Computed values

* tetragonal InFeMn2N [P4/mmm]: SevenNet-l3i5 (machine-learned potential) lowest q = 0 optical phonon frequency ν_opt (minus sign if imaginary) 111.6 cm^-1
* rhombohedral CdPb6STe6 [R3m], biaxially strained by +0.5% in the (0001) plane: DFT (r2SCAN) cell volume per atom 32.7 Å^3/atom
* rhombohedral CuTeBiSe [R3m]: r²SCANh calculated Eg 1.08 eV
* orthorhombic VGaO4 [Pnc2]: PET-OMat-S (machine-learned potential) (remark: without LO-TO splitting) top zone-centre optical mode 814 cm^-1
* monoclinic ordered Ga0.4Al0.6As [Cm]: hybrid DFT (HSE06) cell volume per atom 22.9 Å^3/atom
* trigonal PdRhSrO6 [P312]: DFT (r2SCAN) heat of formation -1.21 eV atom⁻¹
* trigonal Pt3MoSi5 [P3m1]: hybrid DFT (HSE06) mean density of states in a window of roughly ±0.2 eV centred on EF 0.350 states/eV per atom
* δ-Al3Pd2: DFT-PBEsol cell volume per atom 15.8 Å^3/atom
* tetragonal Ag3CoTi4 [P4/mmm]: HSE12 calculated Eg 0.00 eV
* trigonal SnGe2STe2 [P-3m1]: rSCAN mean density of states in a window of roughly ±0.2 eV centred on EF 0.032 states/eV per atom
* monoclinic Zn3Hg2MgSe6 [Cm]: DFT (LDA) (remark: doubtful: the gap is so narrow that the bands may be inverted) average electron effective mass 0.04 m₀
* cubic NiUBa2O6 [Fm-3m]: DFT (r2SCAN) θD^el 377.1 K
* orthorhombic VTaO4 [Pmc21]: PBEsol+SOC mean density of states in a window of roughly ±0.4 eV centred on EF 0.480 states/eV per atom, largest on-site spin moment 1.741 Bohr magnetons, magnitude of the largest atomic orbital magnetic moment 0.046 Bohr magnetons
* hexagonal Co6MoTi [P-6m2]: DFT (r2SCAN) heat of formation 0.01 eV atom⁻¹
* trigonal ordered Sn2ZnSe2.5Te0.5 [P3m1]: DFT (r2SCAN) heat of formation -0.41 eV atom⁻¹
* trigonal Al2In4N5Sb [P3m1]: hybrid DFT (HSE06) mean density of states in a window of roughly ±0.4 eV centred on EF 0.088 states/eV per atom
* monoclinic Hg4CdZnS2Se4 [Cm], biaxially strained by +1.5% in the (100) plane: vdW-DF2 cell volume per atom 31.2 Å^3/atom
* tetragonal AlScSrSe4 [P4/nbm]: MACE-MPA-0 (machine-learned potential) lowest q = 0 optical phonon frequency ν_opt (minus sign if imaginary) 43.86 cm^-1
* monoclinic Ni4AuCo3 [Cm]: PET-OMat-S (machine-learned potential) bulk elastic modulus 181 GPa
* triclinic C4N5Se3 [P-1], biaxially strained by +1% in the (001) plane: DFT (LDA) calculated Eg 0.00 eV
* AuSb3O6 [P2/m]: r²SCAN0 calculated minimum direct energy gap 2.507 eV
* tetragonal CrCs2ClBr5 [I4mm], biaxially strained by +1.2% in the (001) plane: DFT-PBEsol net spin moment 0.23 Bohr magnetons per atom
* orthorhombic Ni5PdCo3Fe3 [Pmm2], P = 12 GPa: DFT-PBEsol distance from Co to its farthest first-shell neighbor 2.530 Å, volumetric change -4.682 %
* trigonal Pb3Sn3Se5Te [P3m1]: DFT (r2SCAN) heat of formation -0.51 eV atom⁻¹
* Si2HCl5 [P21/c], at 1 GPa: rVV10 (remark: doubtful) average electron effective mass 2.00 m₀
* monoclinic GaRu4Y4 [C2/m]: hybrid DFT (HSE06) cell volume per atom 21.3 Å^3/atom
* monoclinic ordered Rb2Na0.5Li0.5BP2 [Cm]: SevenNet-l3i5 (machine-learned potential) bulk elastic modulus 10 GPa
* hexagonal Co7Zr [P-6m2], in the unit cell of TiCo7: DFT (r2SCAN) mean density of states in a window of roughly ±0.2 eV centred on EF 0.877 states/eV per atom, spin polarisation near the Fermi level -68.81 %, Voigt–Reuss–Hill shear modulus 25.57 GPa, VRH Young's modulus 74.13 GPa, elastic stiffness c11 292.3 GPa, elastic stiffness c12 289.0 GPa
* trigonal InCdKCl6 [P312]: DFT-PBEsol (remark: doubtful) directionally averaged hole effective mass (harmonic mean) 5.327 m₀
* orthorhombic Ni6CoFe5 [Cmmm]: DFT-PBEsol heat of formation -0.05 eV atom⁻¹
* CdHgZn2S4 [I-42m]: DFT-PBEsol cell volume per atom 22.0 Å^3/atom
* MnAu2 [I4/mmm]: PBEsol+SOC net spin moment 1.31 Bohr magnetons per atom [lab value: saturation moment per atom 1.13 μB (tetragonal, in a saturating field, field-induced ferromagnetic state, fields up to 300 kOe, pulsed-field magnetization)]